Q: What does r2SCAN+rVV10 give for K2Ag2PuTe4 [C2/m, #12]?
A: The me* is 4.40 mₑ.